Computed values

Within PBEsol, SrAg2GaS4 (#121) (remark: without LO-TO splitting) is found to have a highest optical phonon frequency at Γ of 343 cm⁻¹. ZnAlBO4 (I-4) (+0.8% biaxial strain in the (001) plane) was studied in r2SCAN+D4, where its strain energy equals 0.791 meV/atom and its half-trace of the in-plane stress tensor (compression negative) equals 1.584 GPa. Within PET-OMat-S (machine-learned potential), MgPd3Cu2 (#164) is found to have a modulus of rigidity (Hill average) of 45.96 GPa, a Young's modulus (Voigt–Reuss–Hill average) of 123.4 GPa, a C11 of 223.2 GPa, a C12 of 96.71 GPa, a C13 of 73.48 GPa and a C33 of 241.2 GPa. HfZrNb2V4Ge4 (I4mm) was studied in vdW-DF2 (remark: doubtful: it includes the strain energy of another functional's geometry), where its formation energy per atom equals -0.28 eV atom⁻¹. Within MACE-MPA-0 (machine-learned potential), ordered Cd0.5Zn0.5S0.75Te0.25 (#160) (remark: without LO-TO splitting) is found to have a highest optical phonon frequency at Γ of 298 cm⁻¹. ordered In0.5Ga0.5S0.25Se0.75 (#6) ((001) plane strained biaxially by -2%) was studied in r2SCAN+D3(BJ), where its longest S–neighbour distance in the first coordination sphere equals 2.545 Å and its perpendicular strain ε_⊥ along the (001) normal equals 1.250 %. Within PBEsol, AgGa3P2Se2 (#115) is found to have a bulk modulus B of 71 GPa. Within r2SCAN, TaW2N3 (#186) is found to have an a-axis length of 2.989 Å, a cell parameter along the c axis of 18.82 Å, a D_calc of 13.48 g/cm³ and a mean NN distance of 1.969 Å. Within LDA, Pt2CuGa (#47) is found to have a DOS within ~0.2 eV of E_F of 0.253 states/eV per atom and an avg. Fermi velocity v_F of 8.551 10⁵ m/s. BaNiRhP2 (#119) was studied in AM05, where its formation energy per atom equals -0.90 eV atom⁻¹. GeSi2 (Imma) (+1% uniaxial strain along [010]) was studied in HSE06, where its calculated E_g (direct) equals 1.496 eV. Mg2CdNi3Zn2 (#71) (fixed Mg2CdPd3Zn2 cell) was studied in SevenNet-0 (machine-learned potential), where its lowest ω_opt(Γ) (< 0 if imaginary) equals 43.66 cm⁻¹. Ta2NbPd (#123) was studied in vdW-DF-cx, where its DOS within ~0.2 eV of E_F equals 0.909 states/eV per atom and its avg. Fermi velocity v_F equals 3.884 10⁵ m/s. Within HSE06, La2ZnHfO6 (#148) is found to have a formation energy per atom of -3.23 eV atom⁻¹. CO2 (#166) (at p = 3 GPa) was studied in r2SCAN+D3(BJ), where its lowest ω_opt(Γ) (< 0 if imaginary) equals 216.7 cm⁻¹. CaMgYWO6 (#8) was studied in SCAN, where its DOS within ~0.2 eV of E_F equals 0.418 states/eV per atom. ordered Cd0.25Hg0.75Se0.75Te0.25 (#160) was studied in Stillinger-Weber (force field), where its modulus of rigidity (Hill average) equals 19.70 GPa, its Young's modulus (Voigt–Reuss–Hill average) equals 52.17 GPa, its C11 equals 77.88 GPa, its C12 equals 36.11 GPa, its C13 equals 33.79 GPa and its C33 equals 81.27 GPa. Within r2SCAN+SOC, PdIn2 (#225) is found to have a DOS within ~0.2 eV of E_F of 0.362 states/eV per atom and an avg. Fermi velocity v_F of 12.16 10⁵ m/s. B11 TiAg (+3.6% [100]/[001] shear strain) was studied in HSE06, where its lowest ω_opt(Γ) (< 0 if imaginary) equals 83.35 cm⁻¹. CdInPSe (R3m) was studied in PET-OMAD-S (machine-learned potential), where its lowest ω_opt(Γ) (< 0 if imaginary) equals 42.01 cm⁻¹. Al2B3N5 (R3m) was studied in LDA, where its calculated electronic band gap equals 2.57 eV. Within PBEsol, KLi2P (#166) is found to have a hole effective mass m_h* harmonically averaged over directions of 0.418 m0, a modulus of rigidity (Hill average) of 17.40 GPa, a Young's modulus (Voigt–Reuss–Hill average) of 41.94 GPa, a C11 of 86.50 GPa and a C12 of 12.75 GPa. Hf2Mo3VC6 (#156) was studied in r2SCAN, where its calculated electronic band gap equals 0.00 eV. HgZnSn2Bi4 (I-4) was studied in HSE12s, where its DOS within ~0.2 eV of E_F equals 0.041 states/eV per atom. Within GFN1-xTB (tight binding), ordered Sn0.6Si0.3Ge0.1 (#160) (at p = 6 GPa) is found to have a lowest ω_opt(Γ) (< 0 if imaginary) of -35.43 cm⁻¹. Within r2SCAN, SrMgNiGa (R3m) is found to have a basal-plane resistivity due to electron-phonon scattering at 300 K of 14.33 uOhm cm, a c-axis electron-phonon resistivity at 300 K of 87.72 uOhm cm, a λ of 0.337 and an electron MFP at 300 K of 8.184 nm. CsAgH2I4 (I422) was studied in HSE06 (remark: doubtful), where its hole effective mass m_h* harmonically averaged over directions equals 0.658 m0. LaTe2 (#12) was studied in HSE06, where its calculated electronic band gap equals 1.01 eV. Within r2SCAN, HfRu2B2 (#139) (at p = 4 GPa) is found to have an atomic volume of 11.8 Å^3/atom. ordered Cd0.625Hg0.375S (#156) ((0001) plane strained biaxially by -2%) was studied in HSE06, where its calculated electronic band gap equals 1.21 eV. Hf3NbCN3 (P3m1) (on the lattice of Hf3ZrCN3) was studied in r2SCAN, where its mean NN distance equals 2.253 Å and its mean bond length between the Nb site and its 6 nearest neighbours equals 2.257 Å. Within HSE06+D3(BJ), γ-InSe (#160) is found to have a calculated E_g (direct) of 1.155 eV. In experiments on it, the smallest direct gap is 1.35 eV (rhombohedral).